- cubic PoO$_{2}$ (Fm$\bar{3}$m): B3LYP net magnetic moment μ 0.00 Bohr magnetons per atom
- hexagonal Li$_{3}$P (P6$_{3}$/mmc): r2SCAN+rVV10 LTC in the direction of easiest heat flow at 300 K from the phonon Boltzmann equation at the r2SCAN level 3.77 W/m·K
- AgIn2AsTe2 (Cc), (010) surface: r2SCAN+rVV10 VBM depth below vacuum 4.98 eV
- benitoite-type BaSi$_{4}$O$_{9}$: r2SCAN, without spin-orbit coupling, over all directions CBM effective mass 0.63 m_0
- cubic ZrRu$_{3}$C (Pm$\bar{3}$m): DFT (PBEsol) phonon-limited resistivity along the most conductive direction at 300 K, including spin-orbit coupling 10.35 μΩ·cm, electrical resistivity anisotropy ratio (max/min) including spin-orbit coupling 1.00, electrical resistivity due to phonon scattering at 77 K in the Ziman approximation, with spin-orbit interaction 1.19 μΩ·cm, phonon-limited TCR at 300 K with SOC 0.382 % per K, Drude relaxation time at 300 K with spin-orbit coupling 25.8 fs, plasma frequency (PBEsol+SOC) 4.28 eV
- Sc5Mo2C7 (Immm): DFT (r2SCAN) heat of formation -0.46 eV per atom
- monoclinic Cu$_{2}$HgSiTe$_{3}$S (Cm): hybrid DFT (HSE06) calculated band gap E$_{g}$ 0.89 eV
- (0 1 1)-oriented alpha-CdSO₄ surface (Pmn2₁, No. 31): DFT (r2SCAN) surface energy per unit area 0.36 J/m²
- tetragonal Ba$_{2}$Nb$_{5}$O$_{9}$ (P4/mmm): r2SCAN with the coupling to phonons Sommerfeld constant from r2SCAN with any spin-orbit coupling correction included 6.64 mJ/(mol K²)
- rhombohedral HgGa$_{4}$As$_{4}$S (R3m): hybrid DFT (HSE06) calculated band gap E$_{g}$ 1.15 eV
- trigonal KCaBiCl$_{6}$ (P$\bar{3}$1c): hybrid DFT (HSE06) heat of formation -1.82 eV per atom
- rhombohedral ordered Bi$_{2}$Te$_{1.5}$S$_{1.5}$ (R3m): vdW-DF-cx ρ$_{calc}$ 7.40 g cm⁻³, E$_{compound}$ − E$_{competing}$ phases 12 meV per atom
- monoclinic Ba$_{11}$Mg$_{8}$Bi$_{14}$(201) surface (C2/m): DFT (r2SCAN) surface energy per unit area 0.51 J/m²
- tetragonal ordered Mg$_{0.2}$Zn$_{0.8}$Te (I$\bar{4}$): r2SCAN, Reuss's bound at 300 K bulk modulus (Reuss bound) at 300 K calculated with r²SCAN 45.4 GPa
- hexagonal Sc$_{10}$Ge$_{3}$Sb$_{3}$(10$\bar{1}$2) surface (P$\bar{6}$2m): DFT (r2SCAN) electron work function 3.62 eV
- La2MgPdO6 (P21/c): DD-r2SCANH with spin-orbit coupling smallest vertical gap relative to the band gap E$_{g}$, both from DD-r2SCANH 0.00 eV